Simulation summary

- reaction Ti(C6H6)2(g) + 3 Al(CH3)3(g) + 9/2 H2(g) → Al3Ti(s) + 2 C6H6(g) + 9 CH4(g): r²SCAN+rVV10//rev-vdW-DF2 (remark: this method missed its lab check, putting depositions too far uphill) electronic reaction energy -8.08 eV, reaction free energy with each gas at 1 bar (200 °C) -7.90 eV, reaction free energy with each gas at 1 bar (300 °C) -8.03 eV, reaction free energy with each gas at 1 bar (400 °C) -8.12 eV
- H interstitial in an amorphous In-Zn mixed oxide (In:Zn = 1:2 by moles of metal): HISS (remark: a learned potential made the glass; not checked against measurements) standard deviation over sites of the lowest single-hop barrier (charge +1, the proton moves to another O) 0.28 eV
- gaseous ZrCl2(NH2)2, name: diamidodichlorozirconium: binary-encounter-Bethe (BEB) theory on Hartree-Fock orbitals with an ωB97M-V threshold (remark: not checked against measurements; Hartree-Fock's electronic state may differ from DFT's) electron-impact ionization rate coefficient (Maxwellian electrons, kT = 2 eV) 2.8e-16 m³/s, electron-impact ionization rate coefficient (Maxwellian electrons, kT = 3 eV) 2.7e-15 m³/s, electron-impact ionization rate coefficient (Maxwellian electrons, kT = 5 eV) 1.9e-14 m³/s, electron-impact ionization rate coefficient (Maxwellian electrons, kT = 10 eV) 1e-13 m³/s
- splitting of chemisorbed WOI2 into adsorbed WOI and an iodine adatom on Si-terminated WSi2(112) with the tetragonal structure: harmonic transition-state theory on RPBE//rev-vdW-DF2 (remark: the surface itself rearranges; no saddle, as the path falls straight to the products) log10 of the forward rate constant in s⁻¹ (200 °C) 13.0, log10 of the forward rate constant in s⁻¹ (300 °C) 13.1, log10 of the forward rate constant in s⁻¹ (400 °C) 13.1
- monoclinic (P21/c) ZrO2 with Gd on 6.25% of the cation sites and compensating vacancies on 1.56% of the O sites, clamped to the polar phase's (111) plane at +3% biaxial strain, in its own lowest orientation, one quasi-random Zr30Gd2O63 cell: r²SCAN (remark: not checked against measurements) shortest edge of the pseudocubic cell 5.053 Å, middle edge of the pseudocubic cell 5.206 Å, longest edge of the pseudocubic cell 5.381 Å
- amorphous In-Zn oxide (In:Zn = 1:3), O atom (bonded to 1 In and 3 Zn at 1.97 to 2.16 Å) (the lower in coupling of 2 such), defect-free, quenched sample 3: r²SCAN with semicore states (remark: such values missed their lab check; a learned potential made the glass) quadrupole coupling C_Q of ¹⁷O -2.39 MHz
- CoSi2(111) (bare, Si-Co-Si termination), surface Si atom (bonded to 3 Co, and to N of the adsorbate; 0.2 Å above the adsorbate-free surface's top heavy atom) beside intact adsorbed SiMe3(NMe2), adsorbed at an areal density of 0.91/nm²: r²SCAN on r²SCAN+rVV10 geometries Bader charge of Si (ground state) 0.80 e, Bader charge of Si (with the core hole, counting its charge) -0.01 e
- AlNi (Pm-3m, No. 221), H atoms randomly occupying interstitial sites, concentration of 11.8 per 100 host sites: GGA-PBEsol density of states at the Fermi level 0.31 states/(eV atom)
- TiN(111), with a full layer of O in the places of the next N, and H on one O in three, reaction O-H* + Si(nPr)(OMe)3 → O-Si(nPr)(OMe)2* + MeOH (Si(nPr)(OMe)3 = trimethoxy(propyl)silane), 0.93 nm² cell: rev-vdW-DF2//r²SCAN+rVV10 (remark: r2SCAN+rVV10 missed its lab check on barriers; includes a surface proton's move) activation barrier (from the adsorbed state) 0.98 eV
- polar o-phase (Pca21) Hf0.5Zr0.5O2 (001) film with 6 layers of metal ions and vacuum on both sides, polar axis c, Hf and Zr in alternate planes, with 1 × (O replaced by N on the positive face and H⁺ added on the negative face) per 26 Å² cell: r²SCAN on r²SCAN+rVV10 geometries (remark: not checked against measurements; sensitive to the arrangement of H) vacuum level at the polarization's positive face minus that at its negative face 1.53 eV
- TiSi2 (Cmcm, No. 63), substrate-free layer, 0.53 nm thick, parallel to the (001) plane, thickness of 3 atomic planes: PBEsol on rescaled r²SCAN geometries (remark: not checked against measurements) excess energy over the bulk crystal (0 K) 0.640 eV/atom, excess energy per nominal surface area (0 K) 1.96 J/m²
- adatom of H on the S face on free-standing monolayer MoSSe (Janus 2H): HSE (remark: such sites, shapes and spins missed their lab check) height of the H atom above the sheet's outer atomic plane (charge 0) 1.13 Å, Bader charge of the H atom (charge 0) 0.03 e, net spin moment (charge -1) 0.0 μB, distance from the H atom to its nearest neighbour, S (charge -1) 1.40 Å, height of the H atom above the sheet's outer atomic plane (charge -1) 1.11 Å, Bader charge of the H atom (charge -1) -0.04 e
- gas-phase electron-impact dissociative ionization e + Nb(SH)4 → Nb(SH)3⁺ + SH + 2e: B2GP-PLYP-D3(BJ)//ωB97X-D3(BJ) (remark: not checked against measurements) thermochemical threshold energy at 0 K 10.84 eV
- hydroxylated α-cristobalite SiO2(101) with 4.9 OH/nm² as single silanols, ordered monolayer of the aminosilane C16H34F3NSi (O-H* + R-SiMe2(NMe2) → O-SiMe2R* + HNMe2, R = 12,12,12-trifluorododecyl), surface density 2.45 molecules per nm², 2 in each cell: rev-vdW-DF2 (remark: this kind of calculation missed its lab check) monolayer thickness (from the uncoated surface's top atom to the molecules', not counting H) 10.4 Å
- atomic O adsorbed on hydroxylated MgO(111), with 13.1 bridging OH per nm², areal density of adsorbates: 1.09 nm⁻²: RPBE-D3//r²SCAN+rVV10 (remark: not checked against measurements; at best metastable, as a reacted form is lower in r2SCAN+rVV10) adsorption energy (negative if bound) -1.07 eV, adsorption energy (against half a free O2 molecule) 1.82 eV
- anatase-phase GeO2, unstressed I41/amd structure, a ≤ b in the ideal anatase setting: GGA-PBEsol (remark: the same calculation in PBEsol on the r2SCAN+rVV10 structure missed its lab check) optical permittivity along a 4.03, optical permittivity along b 4.03, optical permittivity along c 4.07
- Hf0.5Zr0.5O2 (polar orthorhombic Pca2₁) doped with Mg on 3.12% of the cation sublattice and charge-balanced by vacancies on 1.56% of O sites, Zr16Hf15MgO63 SQS (one configuration), (001) film, in-plane strain +1% biaxial, single domain, long axis labelled 1, polarization axis labelled 3 with its sense taken from the fluorite parent: r²SCAN (remark: not checked against measurements) piezoelectric constant d33,f of a clamped film (along its normal) -4.20 pm/V
- borophosphosilicate glass (Si28B6P4O75, B:P:Si = 3:2:14), reaction Si-O + H2 → Si-H + H-O of one molecule with one Si-O bond, scission of a representative 1.62 Å bond, with 4 O around the attacked silicon and 2 Si subtending 136° at the leaving oxygen: transition-state theory on r²SCAN+rVV10 (remark: not checked against measurements; the glass is a bond-switching model; no tunnelling or back reaction) log10 of the prefactor in s⁻¹ (including the zero-point term, 900 °C) 11.4
- α-Al2O3 (R-3c, No. 167), nitrogen interstitial (N_i), charge +2, spin 1/2, about C1 symmetry, nucleus: O with 1 N at 1.33 Å and 3 Al at 1.90 to 2.13 Å, 1.33 Å from the atom with the most spin: DD-PBE0 on HSE06 geometries (remark: a lower, rearranged state exists) isotropic ¹⁷O hyperfine coupling a -11.2 MHz, axial ¹⁷O hyperfine coupling b (A∥ = a + 2b) -20.8 MHz, quadrupole coupling eQVzz/h of ¹⁷O -11.5 MHz, net spin on the atom (in its Voronoi cell) 0.097 electrons
- zinc-blende GaP (F-43m), vacancy of Ga next to a vacancy of P, charge -1, spin 1/2, about Cs symmetry, nucleus: Ga with 4 P at 2.36 to 2.38 Å, 3.71 Å from the atom with the most spin, mean of 2 alike: HSE (remark: this charge is never the stable one) net spin on the atom (in its Voronoi cell) 0.008 electrons, net s spin on the atom (in its PAW sphere) 0.002 electrons, net p spin on the atom (in its PAW sphere) 0.004 electrons, net d spin on the atom (in its PAW sphere) 0.002 electrons
- ZnEt2 adsorbed on chlorinated rutile TiO2(110), with 2.6 terminal Cl and 2.6 bridging Cl per nm², molecularly adsorbed at 0.87 per nm²: r²SCAN+rVV10 (remark: at best metastable, as a reacted form is lower in r2SCAN+rVV10) deformation energy of the surface 0.25 eV, deformation energy of the adsorbate 0.21 eV, interaction energy of the deformed adsorbate and surface -1.53 eV, nonlocal dispersion term of the adsorption energy -0.53 eV
- amorphous In-Ga-Zn-O (In:Ga:Zn = 3:1:1), In atom (neighbours O at 2.18, 2.19, 2.21, 2.23 and 2.34 Å; H at 1.86 Å; nearest metal Zn at 3.02 Å; 1.86 Å from the defect) at interstitial H (charge -1; as H on metal; nearest metals In at 1.9 Å, In at 2.1 Å, In at 2.9 Å, In at 3.2 Å and In at 3.7 Å): r²SCAN (remark: such values missed their lab check, which had only other elements; a learned potential made the glass; usually not the lowest form at this charge; includes a lasting rearrangement of the glass; the sign means little, as η is near 1) quadrupole coupling C_Q of ¹¹⁵In -184 MHz, field-gradient asymmetry η 0.94
- Mo(110) with half a monolayer of O adsorbed at three-fold hollows in a (2×1) pattern, surface Mo atom (bonded to 2 O, H and 10 Mo; 1.1 Å below the adsorbate-free surface's top heavy atom) beside reacted GeH4 (split into GeH3 (on Mo) and H (on Mo)), adsorbed at an areal density of 0.89/nm²: PBEsol ΔSCF on r²SCAN+rVV10 geometries (remark: its lab check passed, but had no case like this; other products may be lower) core-level Mo 3d5/2 binding energy (from the Fermi level, calibrated to one measured line) 228.24 eV, core-level Mo 3d5/2 binding-energy shift (relative to the substrate's own line) 0.34 eV
- InMe3 adsorbed on Si(100)-(2×1), with one Cl on each dimer atom, molecularly adsorbed at 0.85 per nm²: HSE06-D3//r²SCAN+rVV10 (remark: not checked against measurements; at best metastable, as a reacted form is lower in r2SCAN+rVV10) adsorption energy (negative if bound) -0.47 eV
- calcium and titanium co-doped GaN, hexagonal BN-like polymorph with planarity enforced, 25% and 25% of cation sites respectively, fully relaxed, single Ga24Ca12Ti12N48 SQS: DFT-LDA (remark: not checked against measurements) energy relative to the wurtzite phase 161.8 meV per formula unit
- wurtzite AlN alloyed with Zn and Ti at 8.33% and 8.33% of the cation sites, respectively, (0001) film, -2% epitaxial strain, one Al40Zn4Ti4N48 SQS supercell: DFT-LDA (remark: not checked against measurements) longitudinal sound speed along c at open circuit 10.30 km/s
- W(110) (clean surface), reaction Hf(NMe2)4 → Hf(NMe2)3* + NMe2* (Hf(NMe2)4 = tetrakis(dimethylamido)hafnium) at a full inhibitor layer of 1,3-dimethylimidazol-2-ylidene (bound by IMe → C5H7N2* + ½ H2; 3.4 per nm²), less one molecule per cell,, lateral cell area 1.48 nm², under 10 Pa of gas: transition-state theory on rev-vdW-DF2//r²SCAN+rVV10 (remark: not checked against measurements; with estimated vibrations) log10 of the rate constant of the reaction from the adsorbed state in s⁻¹ (250 °C) -10.9
- Mg/O co-substituted wurtzite Al0.67Sc0.33N (8.33% of cation sites Mg, 8.33% of anion sites O), zero stress, one Al28Sc16Mg4N44O4 special quasirandom structure (SQS), single-domain: r²SCAN+rVV10 (remark: not checked against measurements) piezoelectric constant e33 2.92 C/m², piezoelectric constant e31 -0.83 C/m², piezoelectric constant e15 -0.23 C/m², piezoelectric constant e31,f of a clamped film -2.98 C/m²
- fluorinated w-ZnO(10-10) (11.9 F/nm²), ligand transfer F* + Sn(acac)2 → acac* + SnF(acac), which hands acac to a top Zn atom (originally bonded to 4 F and 1 O), lateral cell area of 1.34 nm²: r²SCAN+rVV10 (remark: this method missed its lab check on barriers; a higher saddle may lie on the way; a lower path may exist; the barrier may be largely the molecule's release from another site; the saddle may be that of another motion; the surface is metastable, as it has a lower form) activation barrier (from the adsorbed state) 0.57 eV, transition-state energy (relative to the separated reactants) -1.12 eV, reverse barrier (from the adsorbed products) 1.40 eV
- amorphous Si3N4 with 4.3 NH2 and 4.3 NH per nm², surface Si atom (bonded to 3 N, and to O of the adsorbate; 2.4 Å below the adsorbate-free surface's top heavy atom) beside reacted W(CO)6 (inserted into a surface Si-N bond), coverage 0.86 per nm²: PBEsol ΔSCF on r²SCAN+rVV10 geometries (remark: its lab check passed, but had no case like this; one small patch, and a learned potential made the glass; the surface is metastable, as it has a lower form; other products may be lower) core-level Si 2p3/2 binding energy (from the vacuum level of the adsorbate-free surface, calibrated to one measured line) 105.23 eV, core-level Si 2p3/2 binding-energy shift (relative to the substrate's own line) 0.12 eV
- Si0.5Ge0.5(100)-(2×1), with one H on each dimer atom versus amorphous HfO2 with 6.7 OH per nm², initial uptake of tetrakis(dimethylamido)hafnium after the inhibitor butanethiol (100 Pa; a full layer wherever it stays), precursor partial pressure 10 Pa: transition-state theory on HSE06-D3(BJ)//r²SCAN+rVV10 (no better than guessing on published processes) (remark: r2SCAN+rVV10 missed its lab check on sticking probabilities; first steps on ideal surfaces, not a film's selectivity; one patch of a glass that a learned potential made; the limits are for a further step that takes 1 s or no time; this approach missed its lab check on selectivity; uptake on H-terminated SiGe may be too low; uptake on HfO2 may be too low) lower limit of log10 of the uptake rate on H-terminated SiGe over that on HfO2 (150 °C) -1.6, lower limit of log10 of the uptake rate on H-terminated SiGe over that on HfO2 (250 °C) -2.5, lower limit of log10 of the uptake rate on H-terminated SiGe over that on HfO2 (350 °C) -3.0, upper limit of log10 of the uptake rate on H-terminated SiGe over that on HfO2 (150 °C) 5, upper limit of log10 of the uptake rate on H-terminated SiGe over that on HfO2 (250 °C) 5, upper limit of log10 of the uptake rate on H-terminated SiGe over that on HfO2 (350 °C) 4.9
- hydrolytic cleavage of the silicon–oxygen bond of the SiO2 model compound Si(OSiH3)3-OH by H3O⁺ in aqueous acid, 1 M etchant, 3 more waters treated explicitly, associative channel: ωB97M-V/SMD//B3LYP-D4 (remark: this method missed its lab check; probably too high, as the hydronium must stay beside the bond) Gibbs energy barrier at 25 °C (largest rise from the reactants or any minimum reached first) 77.3 kJ/mol, log10 of the Eyring rate per bond in s⁻¹ (25 °C, 1 mol/L of etchant) -0.8, log10 of the second-order Eyring rate constant per bond in L mol⁻¹ s⁻¹ (25 °C, dilute limit) -0.8